First-principles data

With r2SCAN meta-GGA, we obtain for Pd3In (Pm-3m) (uniaxial strain ∥ [111]: +1.6%, transverse dimensions constant) an avg. NN distance r_NN of 2.833 Å, a shortest In–X distance (X in the first shell) of 2.833 Å and a largest In–ligand distance in the first coordination shell of 2.863 Å.
With r2SCAN meta-GGA, we obtain for BaO (Pm-3m) (constrained to the SrO lattice) an avg. NN distance r_NN of 2.694 Å and a ⟨d⟩ from the Ba site to its 8 NNs of 2.694 Å.
With r2SCAN meta-GGA, we obtain for TaNi6Cd (P4/mmm) (-3% biaxial strain in the (001) plane, other dimensions held) an avg. NN distance r_NN of 2.510 Å, a shortest Ni–X distance (X in the first shell) of 2.509 Å and a largest Ni–ligand distance in the first coordination shell of 2.587 Å.
With r2SCAN meta-GGA, we obtain for Pb4SnS5 (R-3m) (strained +2.25% in shear between [11-20] and [1-100]) an avg. NN distance r_NN of 2.945 Å, a shortest Pb–X distance (X in the first shell) of 2.962 Å and a largest Pb–ligand distance in the first coordination shell of 3.007 Å.
Calculations on Co3Ni3Cu (Cm) (on the lattice of Co3Pt3Cu) with r2SCAN meta-GGA yield an avg. NN distance r_NN of 2.582 Å and a ⟨d⟩ from the Ni site to its 12 NNs of 2.644 Å.
Calculations on Ca2In (Pnma) (+2% biaxial strain in the (001) plane, other dimensions held) with r2SCAN meta-GGA yield an avg. NN distance r_NN of 3.290 Å, a shortest Ca–X distance (X in the first shell) of 3.235 Å and a largest Ca–ligand distance in the first coordination shell of 4.146 Å.
With r2SCAN meta-GGA, we obtain for pyrite-type PbO2 (uniaxial strain ∥ [001]: +4.5%, transverse dimensions constant) an avg. NN distance r_NN of 2.199 Å, a shortest O–X distance (X in the first shell) of 2.199 Å and a largest O–ligand distance in the first coordination shell of 2.267 Å.
Calculations on RuFeP4 (P2/m) ((001) in-plane biaxial strain of +2%, no out-of-plane cell relaxation) with HSE06 hybrid DFT yield an avg. NN distance r_NN of 2.269 Å, a shortest Fe–X distance (X in the first shell) of 2.271 Å and a largest Fe–ligand distance in the first coordination shell of 2.284 Å.
With HSE06 hybrid DFT, we obtain for HfO2 (Pmn2_1) (strained +3.38% in shear between [100] and [010]) an avg. NN distance r_NN of 2.068 Å, a shortest Hf–X distance (X in the first shell) of 2.056 Å and a largest Hf–ligand distance in the first coordination shell of 2.334 Å.
With DFT (PBEsol), we obtain for C6H28N6S6Ge2 (P-1) (constrained to the C6H28N6S6Sn2 lattice) an avg. NN distance r_NN of 1.266 Å and a ⟨d⟩ from the Ge site to its 4 NNs of 2.240 Å.
Calculations on ordered Mg0.875Cd0.125O (R-3m) (constrained to the Mg7ZnO8 lattice) with r2SCAN meta-GGA yield an avg. NN distance r_NN of 2.088 Å and a ⟨d⟩ from the Cd site to its 6 NNs of 2.291 Å.
Calculations on Sb3Se3O2 (I4/mmm) (constrained to the Bi3Se3O2 lattice) with r2SCAN+D3(BJ) yield an avg. NN distance r_NN of 2.448 Å and an avg. 1NN shell distance (Sb site) of 2.511 Å.
Calculations on Zr8Pt (I4/mmm) (constrained to the Ta8Pt lattice) with r2SCAN meta-GGA yield an avg. NN distance r_NN of 2.817 Å and an avg. 1NN shell distance (Zr site) of 2.970 Å.
With DFT (PBEsol), we obtain for ScBi3Al2O9 (C2/m) (constrained to the ScBi3Fe2O9 lattice) an avg. NN distance r_NN of 2.013 Å and a ⟨d⟩ from the Al site to its 6 NNs of 1.923 Å.
Calculations on W4Ni (I4/m) (on the lattice of Fe4Ni) with DFT (PBEsol) yield an avg. NN distance r_NN of 2.399 Å and a ⟨d⟩ from the W site to its 8 NNs of 2.444 Å.
Calculations on In3AuAl3Ge2 (P-62m) ((10-10) in-plane biaxial strain of +2.4%, no out-of-plane cell relaxation) with r2SCAN meta-GGA yield an avg. NN distance r_NN of 2.761 Å, a shortest In–X distance (X in the first shell) of 2.855 Å and a largest In–ligand distance in the first coordination shell of 3.748 Å.
With r2SCAN meta-GGA, we obtain for LaY2O4I (P4/mmm) (constrained to the LaBi2O4I lattice) an avg. NN distance r_NN of 2.427 Å and a ⟨d⟩ from the Y site to its 4 NNs of 2.187 Å.
With r2SCAN meta-GGA, we obtain for Cd3Hg2SSe4 (R3m) (uniaxial strain ∥ [0001]: +2%, transverse dimensions constant) an avg. NN distance r_NN of 2.649 Å, a shortest Se–X distance (X in the first shell) of 2.665 Å and a largest Se–ligand distance in the first coordination shell of 2.699 Å.
With r2SCAN meta-GGA, we obtain for IrCo3 (Pm-3m) (constrained to the IrPd3 lattice) an avg. NN distance r_NN of 2.751 Å and a ⟨d⟩ from the Co site to its 12 NNs of 2.751 Å.
Calculations on Ti5Rh (C2/m) (strained +1.12% in shear between [001] and [010]) with r2SCAN meta-GGA yield an avg. NN distance r_NN of 2.666 Å, a shortest Rh–X distance (X in the first shell) of 2.598 Å and a largest Rh–ligand distance in the first coordination shell of 3.338 Å.
Calculations on FeIr2 (C2/m) (spins 120° spiral) with DFT (PBEsol) yield an avg. NN distance r_NN of 2.581 Å.
Calculations on Pt2Si3 (P-3m1) (constrained to the Pt2Al3 lattice) with DFT (PBEsol) yield an avg. NN distance r_NN of 2.435 Å and an avg. 1NN shell distance (Si site) of 2.756 Å.
With DFT (PBEsol), we obtain for L10 RhMn (P4/mmm) (on the lattice of PtMn) an avg. NN distance r_NN of 2.679 Å and a ⟨d⟩ from the Rh site to its 12 NNs of 2.700 Å.
Calculations on 6R-TaS2 ((0001) in-plane biaxial strain of -4.5%, no out-of-plane cell relaxation) with r2SCAN+D3(BJ) yield an avg. NN distance r_NN of 2.432 Å, a shortest S–X distance (X in the first shell) of 2.430 Å and a largest S–ligand distance in the first coordination shell of 2.435 Å.